Calculated properties

Task: estimate the DFT-r2SCAN result for Sn₁₂Ni₄La (Im-3).
Answer: mean Bader basin volume (La) 24.1 Å³, mean Bader basin volume (Ni) 15.5 Å³ and mean Bader basin volume (Sn) 25.1 Å³

Q: What does r2SCAN+rVV10 give for SnSc₂Tl₂S₆ (C2/m)?
A: The mean Bader basin volume (Tl) is 30.2 Å³, the mean Bader basin volume (Sc) is 10.1 Å³, the mean Bader basin volume (Sn) is 14.4 Å³ and the mean Bader basin volume (S) is 28.7 Å³.

Task: estimate the DFT-r2SCAN result for Ca2CoPt3Si4 (P-4m2).
Answer: mean Bader basin volume (Ca) 12.7 Å³, mean Bader basin volume (Co) 14.6 Å³, mean Bader basin volume (Pt) 25.7 Å³ and mean Bader basin volume (Si) 12.9 Å³

Task: estimate the DFT-r2SCAN result for AlAgPdHf (F-43m).
Answer: mean Bader basin volume (Hf) 13.6 Å³, mean Bader basin volume (Pd) 22.3 Å³, mean Bader basin volume (Ag) 20.2 Å³ and mean Bader basin volume (Al) 11.4 Å³

Task: estimate the r2SCAN+rVV10 result for AgRaTeF (P4/nmm).
Answer: mean Bader basin volume (Ag) 21.9 Å³, mean Bader basin volume (Ra) 28.8 Å³, mean Bader basin volume (Te) 37.3 Å³ and mean Bader basin volume (F) 15.3 Å³

Task: estimate the DFT-r2SCAN result for RhNbTi₂ (P4/mmm).
Answer: mean Bader basin volume (Ti) 10.9 Å³, mean Bader basin volume (Nb) 20.8 Å³ and mean Bader basin volume (Rh) 21.2 Å³

Task: estimate the DFT-r2SCAN result for Ho5NiPb3 (P63/mcm).
Answer: mean Bader basin volume (Ho) 18.9 Å³, mean Bader basin volume (Ni) 23.0 Å³ and mean Bader basin volume (Pb) 39.7 Å³

Q: What does DFT-r2SCAN give for Ir₄Ca₂GeAs₃ (P-4m2)?
A: The mean Bader basin volume (Ca) is 13.0 Å³, the mean Bader basin volume (Ir) is 21.8 Å³, the mean Bader basin volume (Ge) is 14.5 Å³ and the mean Bader basin volume (As) is 17.0 Å³.